First-principles data

| Compound | Space group | System | Theory | Result |
|---|---|---|---|---|
| Ag | Fm-3m | +1.5% biaxial strain in the (001) plane, other dimensions held | r2SCAN | resistivity times mean free path, ρλ (in the basal plane) 8.630 10⁻¹⁶ Ω m²; resistivity times mean free path, ρλ (along c) 8.631 10⁻¹⁶ Ω m²; energy relative to the unstrained cell 4.842 meV/atom; mean in-plane stress, positive in tension 2.953 GPa |
| rock-salt CNb | Fm-3m | under biaxial strain of +1% in the (001) plane | r2SCAN | resistivity times mean free path, ρλ (in the basal plane) 7.226 10⁻¹⁶ Ω m²; resistivity times mean free path, ρλ (along c) 7.241 10⁻¹⁶ Ω m²; energy relative to the unstrained cell 5.157 meV/atom; mean in-plane stress, positive in tension 7.174 GPa |
| GeSiV | I4mm | lattice parameters set to WGeSi values | PBEsol | resistivity times mean free path, ρλ (in the basal plane) 11.46 10⁻¹⁶ Ω m²; resistivity times mean free path, ρλ (along c) 14.94 10⁻¹⁶ Ω m² |
| Y-Ga compound YGa<sub>2</sub> | P6/mmm | P = 4 GPa | r2SCAN | resistivity times mean free path, ρλ (in the basal plane) 13.93 10⁻¹⁶ Ω m²; resistivity times mean free path, ρλ (along c) 17.81 10⁻¹⁶ Ω m² |
| γ-MoC | P-6m2 | - | PBEsol | resistivity times mean free path, ρλ (in the basal plane) 15.14 10⁻¹⁶ Ω m²; resistivity times mean free path, ρλ (along c) 18.42 10⁻¹⁶ Ω m² |
| Ti2HfC2N | I4mm | - | r2SCAN | resistivity times mean free path, ρλ (in the basal plane) 13.13 10⁻¹⁶ Ω m²; resistivity times mean free path, ρλ (along c) 12.46 10⁻¹⁶ Ω m²; Poisson's ratio (Hill average) 0.191; longitudinal speed of sound in a polycrystal 8.136 km/s; transverse speed of sound in a polycrystal 5.030 km/s; elastic Debye temperature 747.6 K |
| W-Al compound W<sub>2</sub>Al<sub>3</sub> | I4/mmm | - | PBEsol | resistivity times mean free path, ρλ (in the basal plane) 11.32 10⁻¹⁶ Ω m²; resistivity times mean free path, ρλ (along c) 14.25 10⁻¹⁶ Ω m²; Poisson's ratio (Hill average) 0.323 |
| hcp Na | - | - | RPBE | resistivity times mean free path, ρλ (in the basal plane) 14.64 10⁻¹⁶ Ω m²; resistivity times mean free path, ρλ (along c) 14.69 10⁻¹⁶ Ω m² |
| Cu-Al compound CuAl<sub>2</sub> | P4/mmm | lattice parameters set to IrAl<sub>2</sub> values | PBEsol | resistivity times mean free path, ρλ (in the basal plane) 9.360 10⁻¹⁶ Ω m²; resistivity times mean free path, ρλ (along c) 8.452 10⁻¹⁶ Ω m² |
| AlB2-type VB2 | P6/mmm | at 5 GPa | LDA | resistivity times mean free path, ρλ (in the basal plane) 7.417 10⁻¹⁶ Ω m²; resistivity times mean free path, ρλ (along c) 6.194 10⁻¹⁶ Ω m² |
| Ru-Ir compound RuIr | P4/mmm | lattice parameters set to NbIr values | PBEsol | resistivity times mean free path, ρλ (in the basal plane) 3.952 10⁻¹⁶ Ω m²; resistivity times mean free path, ρλ (along c) 4.723 10⁻¹⁶ Ω m²; Poisson's ratio (Hill average) 0.161; longitudinal speed of sound in a polycrystal 4.991 km/s; transverse speed of sound in a polycrystal 3.174 km/s; elastic Debye temperature 416.1 K |
| Al | - | ε_[001] = +2%, uniaxial | PBEsol | resistivity times mean free path, ρλ (in the basal plane) 5.134 10⁻¹⁶ Ω m²; resistivity times mean free path, ρλ (along c) 4.906 10⁻¹⁶ Ω m²; energy relative to the unstrained cell 1.640 meV/atom; uniaxial stress, positive in tension 1.777 GPa |
| hexagonal CW | P-6m2 | under biaxial strain of +3% in the (0001) plane | PBE | resistivity times mean free path, ρλ (in the basal plane) 21.38 10⁻¹⁶ Ω m²; resistivity times mean free path, ρλ (along c) 36.22 10⁻¹⁶ Ω m²; energy relative to the unstrained cell 47.32 meV/atom; mean in-plane stress, positive in tension 22.59 GPa |
| GeMoSi | I4mm | - | PBEsol | resistivity times mean free path, ρλ (in the basal plane) 62.06 10⁻¹⁶ Ω m²; resistivity times mean free path, ρλ (along c) 45.43 10⁻¹⁶ Ω m²; Poisson's ratio (Hill average) 0.170; longitudinal speed of sound in a polycrystal 7.384 km/s; transverse speed of sound in a polycrystal 4.658 km/s; elastic Debye temperature 632.6 K |
| bct Sn | I4/mmm | - | r2SCAN | resistivity times mean free path, ρλ (in the basal plane) 5.775 10⁻¹⁶ Ω m²; resistivity times mean free path, ρλ (along c) 6.863 10⁻¹⁶ Ω m² |
| TiRhNiAl | P4mm | - | r2SCAN | resistivity times mean free path, ρλ (in the basal plane) 13.02 10⁻¹⁶ Ω m²; resistivity times mean free path, ρλ (along c) 6.820 10⁻¹⁶ Ω m² |
| tantalum vanadium nitride TaVN | P4/nmm | - | PBEsol | resistivity times mean free path, ρλ (in the basal plane) 8.757 10⁻¹⁶ Ω m²; resistivity times mean free path, ρλ (along c) 25.56 10⁻¹⁶ Ω m²; Poisson's ratio (Hill average) 0.267; longitudinal speed of sound in a polycrystal 6.606 km/s; transverse speed of sound in a polycrystal 3.726 km/s; elastic Debye temperature 549.0 K |
| B2 MgAg | Pm-3m | +3% biaxial strain in the (001) plane | PBEsol | resistivity times mean free path, ρλ (in the basal plane) 9.176 10⁻¹⁶ Ω m²; resistivity times mean free path, ρλ (along c) 9.101 10⁻¹⁶ Ω m²; energy relative to the unstrained cell 7.407 meV/atom |
| niobium tantalum carbide Nb<sub>2</sub>TaC<sub>3</sub> | P-3m1 | - | PBEsol | resistivity times mean free path, ρλ (in the basal plane) 7.824 10⁻¹⁶ Ω m²; resistivity times mean free path, ρλ (along c) 8.098 10⁻¹⁶ Ω m²; Poisson's ratio (Hill average) 0.228; longitudinal speed of sound in a polycrystal 7.811 km/s; transverse speed of sound in a polycrystal 4.638 km/s; elastic Debye temperature 687.6 K |
| AlB2-type Si<sub>2</sub>Y | - | - | PBEsol | resistivity times mean free path, ρλ (in the basal plane) 6.716 10⁻¹⁶ Ω m²; resistivity times mean free path, ρλ (along c) 11.15 10⁻¹⁶ Ω m² |
| tantalum phosphide TaP<sub>2</sub> | P6/mmm | - | PBEsol | resistivity times mean free path, ρλ (in the basal plane) 6.045 10⁻¹⁶ Ω m²; resistivity times mean free path, ρλ (along c) 4.366 10⁻¹⁶ Ω m² |
| NiSi2 | Fm-3m | -1.5% uniaxial strain along [001] | r2SCAN | resistivity times mean free path, ρλ (in the basal plane) 13.62 10⁻¹⁶ Ω m²; resistivity times mean free path, ρλ (along c) 15.01 10⁻¹⁶ Ω m²; energy relative to the unstrained cell 1.006 meV/atom; uniaxial stress, positive in tension -1.453 GPa |
| rock-salt CTi | - | ε_[111] = -1%, uniaxial | PBE | resistivity times mean free path, ρλ (in the basal plane) 24.86 10⁻¹⁶ Ω m²; resistivity times mean free path, ρλ (along c) 21.16 10⁻¹⁶ Ω m²; energy relative to the unstrained cell 1.322 meV/atom; uniaxial stress, positive in tension -4.007 GPa |
| palladium sulfide PdS | P6<sub>3</sub>/mmc | lattice parameters set to NiS values | PBEsol | resistivity times mean free path, ρλ (in the basal plane) 19.06 10⁻¹⁶ Ω m²; resistivity times mean free path, ρλ (along c) 7.543 10⁻¹⁶ Ω m² |
| B2 CoAl | Pm-3m | -1% biaxial strain in the (001) plane | rVV10 | resistivity times mean free path, ρλ (in the basal plane) 18.41 10⁻¹⁶ Ω m²; resistivity times mean free path, ρλ (along c) 14.29 10⁻¹⁶ Ω m²; energy relative to the unstrained cell 2.305 meV/atom; mean in-plane stress, positive in tension -2.912 GPa |
| Pt | - | under biaxial strain of -1.2% in the (001) plane | PBEsol | resistivity times mean free path, ρλ (in the basal plane) 3.410 10⁻¹⁶ Ω m²; resistivity times mean free path, ρλ (along c) 3.529 10⁻¹⁶ Ω m²; energy relative to the unstrained cell 3.925 meV/atom; mean in-plane stress, positive in tension -3.681 GPa |
| C<sub>2</sub>SiTa | R3m | - | r2SCAN | resistivity times mean free path, ρλ (in the basal plane) 16.99 10⁻¹⁶ Ω m²; resistivity times mean free path, ρλ (along c) 13.80 10⁻¹⁶ Ω m² |
| AuIn2 | Fm-3m | +0.8% biaxial strain in the (001) plane | PBEsol | resistivity times mean free path, ρλ (in the basal plane) 11.12 10⁻¹⁶ Ω m²; resistivity times mean free path, ρλ (along c) 11.42 10⁻¹⁶ Ω m²; energy relative to the unstrained cell 0.275 meV/atom; mean in-plane stress, positive in tension 0.497 GPa |
| L10 AuCu | - | under biaxial strain of +1.5% in the (001) plane | PBEsol | resistivity times mean free path, ρλ (in the basal plane) 7.343 10⁻¹⁶ Ω m²; resistivity times mean free path, ρλ (along c) 8.623 10⁻¹⁶ Ω m²; mean in-plane stress, positive in tension 1.229 GPa |
| trigonal BaSi<sub>2</sub> | P-3m1 | - | r2SCAN | resistivity times mean free path, ρλ (in the basal plane) 25.23 10⁻¹⁶ Ω m²; resistivity times mean free path, ρλ (along c) 33.41 10⁻¹⁶ Ω m² |
| Nb-Re compound NbRe<sub>2</sub> | P-3m1 | - | PBEsol | resistivity times mean free path, ρλ (in the basal plane) 5.415 10⁻¹⁶ Ω m²; resistivity times mean free path, ρλ (along c) 5.656 10⁻¹⁶ Ω m²; Poisson's ratio (Hill average) 0.315; longitudinal speed of sound in a polycrystal 5.425 km/s; transverse speed of sound in a polycrystal 2.818 km/s; elastic Debye temperature 377.0 K |
| hexagonal close-packed Ti | - | - | PBEsol | resistivity times mean free path, ρλ (in the basal plane) 12.40 10⁻¹⁶ Ω m²; resistivity times mean free path, ρλ (along c) 9.825 10⁻¹⁶ Ω m² |